First-principles data

Compound & Symmetry & Case & Method & Remark & Result \\
\hline
dissociation of adsorbed CH3C(O)CHC(CH2)O into adsorbed CH3C(O)CHCCH2 and adsorbed O on the Si-terminated (011) surface of IrSi (b < a < c setting) precovered with 15.3 Si per nm² & - & 1.57 nm² of surface per periodic cell & optB88-vdW//rev-vdW-DF2 & the same calculation in rev-vdW-DF2 missed its lab check on clean surfaces' barriers; the surface itself rearranges; an adsorbed state may be short-lived; the barrier may be too high, as the path starts above the reactants' lowest state; the layer is metastable & transition-state energy relative to the adsorbed reactant 1.08 eV \\
bare Ge(100), with buckled dimers (p(2×2)) & - & gain peak (mostly the rock of CH3 bonded to N; the lower in wavenumber of 2 such) in the infrared difference spectrum (after less before, reacting groups only, field normal to the surface, 20 cm-1 line width) of the step Hf(NMe2)4 → Hf(NMe2)3* + NMe2*, 1.3 nm² cell & r2SCAN+rVV10 & not checked against measurements; the product may have lower forms & IR intensity increase ΔI per cell, as one line of the same peak height 2.3 km/mol \\
TiN(100) (clean surface) & - & F atom (bonded to Ti of the surface; one of 2 alike) of the adsorbed product of the step WF5* → WF4* + F* (earlier: WF6 dissociates at its bond to F), surface coverage 0.86 nm⁻² & r2SCAN+rVV10 & the product may have lower forms & adsorbate–surface F–Ti bond length 1.79 Å; height above the topmost non-hydrogen atom of the adsorbate-free surface 2.0 Å \\
GaN & - & Li(Ga)-Be(i) complex, charge +1, spin 1/2, about Cs symmetry, nucleus: N with 1 Li at 1.93 Å and 3 Ga at 1.95 to 2.03 Å, with the most spin & HSE06 & - & principal component of A(¹⁴N) with the smallest absolute value -10.6 MHz; nitrogen-14 hyperfine interaction tensor eigenvalue with the middle absolute value -10.8 MHz; ¹⁴N HFC tensor principal value of greatest magnitude 96.3 MHz; core contribution to A_iso(¹⁴N) -36.1 MHz \\
clean monoclinic HfO2(-111) slab & - & F atom (bonded to Xe, and to Hf of the surface) of intact adsorbed XeF2, surface coverage 0.76 nm⁻² & HSE06 ΔSCF on r2SCAN+rVV10 geometries & its lab check passed, but had no case like this; at best metastable, as a reacted form is lower; less sure, as electrons probably drifted into a level that the hole pulls down & F 1s core ionization energy (relative to the vacuum level of the surface with no adsorbate, calibrated using one experimental peak) 690.95 eV \\
intermediate structure in the gas-phase conversion of CoH(PF3)3 and H2 into CoH3(PF3)3 by oxidative addition & - & on the singlet surface, new bonds made with the old ones still present & PW6B95-D3(BJ)//ωB97X-D3(BJ) (ωB97X-V for some structures) & not checked against measurements & relative enthalpy at 298 K (vs. separated reactants) -72.6 kJ/mol \\
interstitial O2 in amorphous Ga-Zn-O (Ga:Zn = 1:2) & - & - & DD-PBE0 & a learned potential made the glass; not checked against measurements, and a related check on crystals missed & std. dev. over void-side sites of the effective correlation energy U 0.28 eV \\
reaction chd* → cyclo[CH2CHCHCHCHCH]* + H* on Ru(0001) precovered with 1.3 hfac per nm² & - & 1.59 nm² cell, chd: 1,3-cyclohexadiene, hfac: hexafluoroacetylacetonate & harmonic transition-state theory on rev-vdW-DF2 & this method missed its lab check on clean surfaces' barriers; any barrier to entering the layer is left out; may be too fast, as any rise to the separated fragments isn't counted & log10 of the probability of reaction per impinging gas molecule at 300 °C, provided the layer does not block it 0.0 \\
WC & P-6m2 & Cd migration by the vacancy mechanism, on W's site, paired with a vacancy of W & r2SCAN & this method missed its lab check & activation energy of diffusion at a fixed vacancy concentration 3.30 eV \\
α-quartz SiO2(10-10) with a vicinal silanol density of 7.6 nm⁻² & - & band of the Si-O stretch of OH bonded to Si (one mode per cell) at the reacting site before the step O-H* + SiMe3(NMe2) → O-SiMe3* + HNMe2, cell covering 1.3 square nanometres & PBEsol & not checked against measurements; less sure, as it couples to atoms that were held; rough, from few k-points & infrared intensity per cell, sum of the two in-plane polarizations 250 km/mol \\
Ir atom inserted into amorphous La2Hf2O7 & - & Fermi energy at midgap & r2SCAN & not checked against measurements; a learned potential made the glass & energetically favored charge state 1 e \\
α-Al2O3 & R-3c & Ga on Al's site next to a vacancy of O, net spin 1 μB at charge -1 and 0 μB at charge -2 & DD-r2SCAN & such barriers missed their lab check, and real ones can be far lower & height of the crossing point above the initial-state minimum in the configuration coordinate diagram, electron capture at q = -1 0.00 eV; Marcus-theory energy barrier to electron capture, initial charge -1 0.00 eV \\
bare Rh(111) & - & C atom (bonded to 3 H and Si) of intact adsorbed SiMeCl3, coverage 1.01 per nm² & r2SCAN ΔSCF on r2SCAN+rVV10 geometries & not checked against measurements; at best metastable, as a reacted form is lower & core-level C 1s binding-energy shift (relative to C bonded to 3 H and Si in gaseous SiMeCl3, after adding the adsorbate-free surface's work function) -1.14 eV; initial-state part of the C 1s shift (relative to C bonded to 3 H and Si in gaseous SiMeCl3, after adding the adsorbate-free surface's work function) 0.92 eV; final-state (screening) part of the C 1s shift (relative to C bonded to 3 H and Si in gaseous SiMeCl3, after adding the adsorbate-free surface's work function) -2.06 eV \\
MgZn3Se4 & P-43m & Nb(Zn), ordered alloy, elemental reference states for all atomic chemical potentials & rev-vdW-DF2 with HSE06 band edges & not checked against measurements & formation energy ΔEf with the Fermi level at the center of the bandgap 1.93 eV; q minimizing the formation energy E_f(q) at EF = Eg/2 above the VBM 1 e \\
a free-standing (001) film of 5 cation layers cut from β (C2/m) Ga2O3 & - & indexed on a 12.2 × 3.0 × 5.8 Å cell, bare & PBEsol on r2SCAN+rVV10 geometries & not checked against measurements & size of the vacuum-level shift from one face to the other 1.18 eV \\
2H-WSe2 & P6_3/mmc & N(Se)-P(Se) complex, 2H polytype, at the measured lattice, charge 0, C1 symmetry, local vibrational mode: the 2nd highest of 7 & RPBE & - & harm. freq. 578 cm-1 \\
argutite (GeO2) & - & Fe(Ge) & DD-RSH-CAM & less sure for a partly filled d or f shell; the host's gap may be too wide; this method missed its lab check & trap level Et − Ev (1+/0) 0.42 eV; trap depth Ec − Et (1+/0) 4.77 eV; trap level Et − Ev (0/1−) 0.90 eV; trap depth Ec − Et (0/1−) 4.30 eV \\
In-Zn-O in the amorphous phase (In:Zn at. ratio 1:1) & - & In atom (bonded to 5 O; to 6 O without the defect; 2.80 Å from the defect) at interstitial H (charge -1; as a hydroxyl; nearest metals Zn at 2.5 Å, Zn at 2.7 Å, In at 2.8 Å, In at 2.8 Å and In at 3.0 Å) & LAK on r2SCAN geometries & such values missed their lab check, which had only other elements; a learned potential made the glass; it may ionize in a larger cell; metals trap two of the electrons, and in HSE06 such forms are almost never as stable as charge +1 & indium-115 quadrupolar coupling C_Q 206 MHz \\
non-crystalline In–Ga–Zn oxide with [In]:[Ga]:[Zn] = 5:1:6 & - & In atom (bonded to 5 O; 3.60 Å from the defect) at interstitial H (charge -1; as a hydroxyl; nearest metals Zn at 2.5 Å, Zn at 2.6 Å, Ga at 2.6 Å, Zn at 2.7 Å and Zn at 3.0 Å) & LAK on r2SCAN geometries & such values missed their lab check, which had only other elements; a learned potential made the glass; it may ionize in a larger cell; metals trap two of the electrons, and in HSE06 such forms are almost never as stable as charge +1; includes a lasting rearrangement of the glass & indium-115 quadrupolar coupling C_Q 336 MHz \\
Cu(P(CH3)3)Cp adsorbed on Al/Cu-terminated η2-CuAl(001) (axes b < c < a) & - & - & detailed balance with unit sticking on optB88-vdW//rev-vdW-DF2 & the same calculation in rev-vdW-DF2 missed its lab check on binding energies & log10 of the rate constant for desorption in s⁻¹ at 200 °C -3.1; log10 of the rate constant for desorption in s⁻¹ at 300 °C 0.6; log10 of the rate constant for desorption in s⁻¹ at 400 °C 3.1 \\
3-atom Fe cluster on bare β-Si3N4(0001) & - & putative global minimum, unreacted with the surface & PBEsol & the same calculation in r2SCAN+rVV10 missed its lab check; the surface is metastable, as it has a lower form & binding energy per atom relative to isolated adatoms (positive = bound) 0.03 eV; energy cost of splitting off one atom as an isolated adatom 0.35 eV; E/atom above the bulk metal 0.48 eV; Eb/n relative to isolated gas-phase atoms (positive = bound) 5.18 eV \\
gaseous Hf(SiCl(OSiH3)2)Cl3 & - & - & ωB97X-D3(BJ) & - & μ_tot 3.37 D \\
adsorbed W monomer at a type-B step (triangular microfacet) on Ir(111) & - & - & PBEsol & the same calculation in r2SCAN+rVV10 missed its lab check on metal adatoms; the adatom is metastable, as it's lower once it enters or rearranges the surface & E_ads at the step foot (vs. free atom, negative = bound) -8.620 eV \\
a-SiO2 on a-InGaZnO4 (model 2) & - & In atom (bonded to 5 O at 1.99 to 2.39 Å; 4.2 Å from the defect's centre; 1.2 Å into the amorphous InGaZnO4 from the interface) at N on O's site with added H (charge +6; 0.2 Å into the amorphous InGaZnO4 from the interface) in a stack & PBEsol ΔSCF on HSE06 geometries & atoms' shifts narrowly missed their lab check; one small model of the interface; includes a wider rearrangement of the stack; an unsure alignment; a final state kept from drawing electrons into an empty level & ΔBE(In 3d) vs. the interior mean of defect-free amorphous InGaZnO4 1.26 eV; initial-state component of the In 3d binding-energy shift, referenced to the average peak position inside the pristine a-InGaZnO4 1.19 eV; In 3d final-state shift, referenced to the mean peak position in the interior of the pristine amorphous InGaZnO4 0.07 eV \\